When PbSnS2 (Pnma) is measured, the optical gap is 1.05 eV. PbSnS2 in R-3m was studied in HISS, where its calculated band gap equals 0.32 eV.

Within r2SCAN+rVV10, GaSiS in R-3m is found to have a calculated band gap of 1.35 eV.

Within r2SCAN+rVV10, ScNiMg in P-62m is found to have a calculated band gap of 0.00 eV.

As measured, ZrSe2 (1T, P-3m1) has a band gap of 1.1 eV. zirconium(IV) selenide (ZrSe2) in R-3m was studied in HSE06+D3(BJ), where its calculated band gap equals 0.67 eV.

FrAlTe2 in P63/mmc was studied in r2SCAN, where its calculated band gap equals 1.05 eV.

When CaF2 (Fm-3m) is measured, the band gap is 12.1 eV (bulk). calcium difluoride (CaF2) in P42/mnm was studied in HSE06@PBE, where its calculated band gap equals 9.09 eV.

In2AlGaS4 in I-42m (using the In2AlGaSe4 cell parameters) was studied in HSE06, where its calculated band gap equals 0.00 eV.

Within HSE06, Pb2MgSnS4 in P2/m (using the Pb2MgSnSe4 cell parameters) is found to have a calculated band gap of 0.67 eV.

NaBi2TaO6 in R3 (+3% isotropic strain within the (10-10) plane) was studied in HSE06, where its calculated band gap equals 4.11 eV.

Within AM05, Cd2SiGeP2Bi2 in C2 is found to have a calculated band gap of 0.00 eV.

Te2Se in R3m (under an applied pressure of 1 GPa) was studied in HSE06+D3(BJ), where its calculated band gap equals 0.61 eV.

La2Ni2O3N in Fmmm was studied in r2SCAN, where its calculated band gap equals 0.00 eV.